Computed values

r2SCAN ΔSCF on r2SCAN+rVV10 geometries run on bare Cu(100) surface, Si atom (in C3H9Si; bonded to 3 C, and to 2 Cu of the surface) of the adsorbed product of the step SiMe3(NMe2) → SiMe3* + NMe2*, coverage 0.99 per nm² (remark: its lab check passed, but had no case like this; the product may have lower forms) finished: binding energy Eb of the silicon 2p3/2 level with respect to the Fermi energy after calibration to one experimental line = 99.60 eV
HSE06 ΔSCF on r2SCAN+rVV10 geometries run on amorphous Si2N2O with 1.7 NH2, 3.4 OH and 3.4 NH per nm², surface Si atom (bonded to O and 3 N; 2.1 Å below the surface's top heavy atom) (remark: its lab check passed, but had no case like this; one small patch, and a learned potential made the glass; the surface is metastable, as it has a lower form) finished: Si 2p3/2 ionization potential (IP, relative to vacuum, aligned to one experimental line) = 107.19 eV, Si 2p3/2 chemical shift referenced to the substrate's own Si 2p3/2 line = 0.49 eV
RPBE ΔSCF on r2SCAN+rVV10 geometries run on clean CoSi2(111) surface with Si–Co–Si trilayer termination, surface Si atom (bonded to 3 Co and 2 Si, and to N of the adsorbate; 0.1 Å above the adsorbate-free surface's top heavy atom) beside intact adsorbed Sn(NMe2)4, coverage 0.91 per nm² (remark: its lab check passed, but had no case like this; partly dissociated, with a bond stretched by over 18%; at best metastable, as a reacted form is lower) finished: binding energy Eb of the silicon 2p3/2 level with respect to the Fermi energy after calibration to one experimental line = 99.60 eV, Si 2p3/2 chemical shift referenced to the substrate's own Si 2p3/2 line = 0.10 eV
HSE06 ΔSCF on r2SCAN+rVV10 geometries run on a-SiO2 (4.1 Si-CH3/nm²), surface Si atom (bonded to 3 O, and to C of the adsorbate; 1.2 Å below the adsorbate-free surface's top heavy atom) beside reacted InMe3 (split into C2H6In (on O) and CH3 (on Si)), coverage 0.69 per nm² (remark: its lab check passed, but had no case like this; one small patch, and a learned potential made the glass; other products may be lower) finished: EB(Si 2p3/2) (adsorbate-free surface E_vac = 0, calibrated to one experimental line) = 107.40 eV, Si 2p3/2 chemical shift referenced to the substrate's own Si 2p3/2 line = -0.70 eV
PBEsol ΔSCF on r2SCAN+rVV10 geometries run on a-InGaZnO4 with OH coverage of 6.9 nm⁻², Si atom (in Cl4Si2; bonded to Cl and Si, and to 2 O of the surface) of the adsorbed product of the step O-H* + O-Si(SiCl3)Cl2* → (O)2Si(SiCl3)Cl* + HCl (earlier: Si2Cl6 binds at O-H and loses Cl as HCl; SiCl3 = trichlorosilyl), coverage 0.86 per nm² (remark: its lab check passed, but had no case like this; one small patch, and a learned potential made the glass; the surface is metastable, as it has a lower form; the product may have lower forms) finished: EB(Si 2p3/2) (adsorbate-free surface E_vac = 0, calibrated to one experimental line) = 106.49 eV
PBEsol ΔSCF on r2SCAN+rVV10 geometries run on clean Si(100)-p(2×2) with buckled dimers, surface Si atom (bonded to 3 Si, and to S of the adsorbate; 0.5 Å below the adsorbate-free surface's top heavy atom) beside intact adsorbed MeSH, coverage 0.85 per nm² (remark: its lab check passed, but had no case like this; at best metastable, as a reacted form is lower) finished: EB(Si 2p3/2) (adsorbate-free surface E_vac = 0, calibrated to one experimental line) = 104.93 eV, Si 2p3/2 chemical shift referenced to the substrate's own Si 2p3/2 line = 0.59 eV
HSE06 ΔSCF on r2SCAN+rVV10 geometries run on NH2/NH-terminated a-Si3N4 (4.3 NH2 nm⁻², 4.3 NH nm⁻²), surface Si atom (bonded to 3 N, and to Br of the adsorbate; 1.3 Å below the adsorbate-free surface's top heavy atom) beside reacted HfBr4 (split into Br3Hf (on N) and Br (on Si)), coverage 0.86 per nm² (remark: its lab check passed, but had no case like this; one small patch, and a learned potential made the glass; the surface is metastable, as it has a lower form; other products may be lower) finished: EB(Si 2p3/2) (adsorbate-free surface E_vac = 0, calibrated to one experimental line) = 105.86 eV, Si 2p3/2 chemical shift referenced to the substrate's own Si 2p3/2 line = 0.59 eV
r2SCAN ΔSCF on r2SCAN+rVV10 geometries run on clean (110)-oriented RuAl surface, Si atom (bonded to 2 F, and to 2 Ru of the surface) of intact adsorbed SiF2, coverage 1.00 per nm² (remark: its lab check passed, but had no case like this) finished: binding energy Eb of the silicon 2p3/2 level with respect to the Fermi energy after calibration to one experimental line = 100.31 eV
PBEsol ΔSCF on r2SCAN+rVV10 geometries run on clean monoclinic ZrO2(-111) surface, Si atom (bonded to 2 N and 2 C) of intact adsorbed SiMe2(NMe2)2, coverage 0.75 per nm² (remark: its lab check passed, but had no case like this) finished: EB(Si 2p3/2) (adsorbate-free surface E_vac = 0, calibrated to one experimental line) = 106.70 eV
PBEsol ΔSCF on r2SCAN+rVV10 geometries run on clean (100)-oriented MgO surface, Si atom (bonded to 3 Cl and Si, and to O of the surface) of intact adsorbed Si2Cl6, coverage 0.71 per nm² (remark: its lab check passed, but had no case like this; a bond of the surface opens) finished: EB(Si 2p3/2) (adsorbate-free surface E_vac = 0, calibrated to one experimental line) = 106.99 eV
HSE06 ΔSCF on r2SCAN+rVV10 geometries run on bare monoclinic HfO2(-111), Si atom (in C3H9Si; bonded to 3 C, and to O of the surface) of the adsorbed product of the step SiMe3Cl → SiMe3* + Cl*, coverage 0.76 per nm² (remark: its lab check passed, but had no case like this; the product may have lower forms) finished: EB(Si 2p3/2) (adsorbate-free surface E_vac = 0, calibrated to one experimental line) = 105.82 eV
PBEsol ΔSCF on r2SCAN+rVV10 geometries run on bare (001) surface of C54-TiSi2, surface Si atom (bonded to 2 Si and 4 Ti, and to Si of the adsorbate; 0.1 Å below the adsorbate-free surface's top heavy atom) beside intact adsorbed SiF4, coverage 0.64 per nm² (remark: its lab check passed, but had no case like this; the thin slab distorts; the surface is metastable, as it has a lower form; a bond of the surface opens) finished: binding energy Eb of the silicon 2p3/2 level with respect to the Fermi energy after calibration to one experimental line = 99.31 eV, Si 2p3/2 chemical shift referenced to the substrate's own Si 2p3/2 line = 0.15 eV
r2SCAN ΔSCF on r2SCAN+rVV10 geometries run on bare W(110) surface, Si atom (in C5H16NSi2; bonded to N and 3 C) of reacted SiMe3(NHSiMe3) (split into C5H16NSi2 (on W) and CH3 (on W)), coverage 0.88 per nm² (remark: its lab check passed, but had no case like this; other products may be lower) finished: binding energy Eb of the silicon 2p3/2 level with respect to the Fermi energy after calibration to one experimental line = 101.05 eV
PBEsol ΔSCF on r2SCAN+rVV10 geometries run on bare NiSi(010), in the setting Pnma, whose b is the shortest axis, surface Si atom (bonded to 4 Ni and Si, and to Cl of the adsorbate; level with the adsorbate-free surface's top heavy atom) beside intact adsorbed AlCl3, coverage 0.89 per nm² (remark: its lab check passed, but had no case like this; the thin slab distorts; the surface is metastable, as it has a lower form) finished: binding energy Eb of the silicon 2p3/2 level with respect to the Fermi energy after calibration to one experimental line = 100.11 eV, Si 2p3/2 chemical shift referenced to the substrate's own Si 2p3/2 line = 0.34 eV
PBEsol ΔSCF on r2SCAN+rVV10 geometries run on (2×2)-O_hcp/Ru(0001) at θ_O = 0.25, Si atom (in C4H12N2Si; bonded to 2 N, and to O and Ru of the surface) of reacted SiH2(NMe2)2 (split into C4H12N2Si (on O and Ru) and 2 × H (on Ru)), coverage 0.99 per nm² (remark: its lab check passed, but had no case like this; other products may be lower) finished: binding energy Eb of the silicon 2p3/2 level with respect to the Fermi energy after calibration to one experimental line = 100.42 eV
HSE06 ΔSCF on r2SCAN+rVV10 geometries run on bare AlN(10-10), Si atom (bonded to 2 N and 2 C) of intact adsorbed SiMe2(NMe2)2, coverage 1.08 per nm² (remark: its lab check passed, but had no case like this; at best metastable, as a reacted form is lower) finished: EB(Si 2p3/2) (adsorbate-free surface E_vac = 0, calibrated to one experimental line) = 107.57 eV